crystal & space group & theory & result \\
\hline
MgZnSi2O6 & R3 & MACE-MPA-0 (machine-learned potential) & elastic constant C44 55.91 GPa; Poisson's ratio ν_H in the Hill approximation 0.285; polycrystalline longitudinal elastic wave velocity v_l 8.252 km/s; polycrystalline transverse sound velocity 4.524 km/s; Debye temperature Θ_D from the average sound velocity 717.1 K \\
Co4Cu3 & #156 & MACE-MPA-0 (machine-learned potential) & elastic constant C44 51.57 GPa \\
FeCoSi4 & #166 & SevenNet-l3i5 (machine-learned potential) & elastic constant C44 26.49 GPa; Poisson's ratio ν_H in the Hill approximation 0.450; polycrystalline longitudinal elastic wave velocity v_l 6.386 km/s; polycrystalline transverse sound velocity 1.929 km/s; Debye temperature Θ_D from the average sound velocity 279.1 K \\
LaGe2TaO8 & I-4m2 & r2SCAN+D3(BJ)-ATM & elastic constant C44 57.06 GPa; highest zone-center phonon frequency of the computed cell 895.7 cm^-1; Poisson's ratio ν_H in the Hill approximation 0.339; polycrystalline longitudinal elastic wave velocity v_l 6.560 km/s; polycrystalline transverse sound velocity 3.237 km/s; Debye temperature Θ_D from the average sound velocity 464.9 K \\